When F(N)–Sc(Ga) in wurtzite gallium nitride (in its lowest form at each charge) is calculated with DD-r²SCAN (remark: not checked against measurements), the relaxation volume (charge +2, Fermi level at the valence band top) is 10.7 Å³, the relaxation volume (charge +2, Fermi level at the conduction band bottom) is 22.8 Å³, the slope of the formation energy with tensile biaxial strain in the (001) plane (charge +2, Fermi level at the valence band top) is -311 meV/%, the slope of the formation energy with tensile strain under uniaxial stress along [100] (charge +2, Fermi level at the valence band top, minimum over orientations) is -107 meV/% and the slope of the formation energy with tensile strain under uniaxial stress along [100] (charge +2, Fermi level at the valence band top, maximum over orientations) is -99 meV/%. We ran HSE06 on B on Si's site next to Ga on Si's site in 4H-SiC in P63mc (in its lowest form at each charge) (remark: the pair may not be bound; not checked against measurements) and found that its relaxation volume (charge -2, Fermi level at the valence band top) is -1.4 Å³, its relaxation volume (charge -2, Fermi level at the conduction band bottom) is -2.2 Å³, its slope of the formation energy with tensile biaxial strain in the (001) plane (charge -2, Fermi level at the valence band top) is 103 meV/%, its slope of the formation energy with tensile strain under uniaxial stress along [100] (charge -2, Fermi level at the valence band top, minimum over orientations) is 35 meV/% and its slope of the formation energy with tensile strain under uniaxial stress along [100] (charge -2, Fermi level at the valence band top, maximum over orientations) is 46 meV/%. When N on O's site next to Nb on Zr's site in monoclinic ZrO2 in P21/c (in its lowest form at each charge) is calculated with DD-r²SCAN (remark: the pair may not be bound; not checked against measurements), the relaxation volume (charge -2, Fermi level at the valence band top) is 6.7 Å³ and the relaxation volume (charge -2, Fermi level at the conduction band bottom) is 6.1 Å³. When Ge(Al)–Li(Al) in wurtzite aluminum nitride in No. 186 (in its lowest form at each charge) is calculated with HSE06 (remark: not checked against measurements), the relaxation volume (charge -1, Fermi level at the valence band top) is 3.4 Å³, the relaxation volume (charge -1, Fermi level at the conduction band bottom) is -3.6 Å³, the slope of the formation energy with tensile biaxial strain in the (001) plane (charge -1, Fermi level at the valence band top) is -182 meV/%, the slope of the formation energy with tensile strain under uniaxial stress along [100] (charge -1, Fermi level at the valence band top, minimum over orientations) is -65 meV/% and the slope of the formation energy with tensile strain under uniaxial stress along [100] (charge -1, Fermi level at the valence band top, maximum over orientations) is -64 meV/%.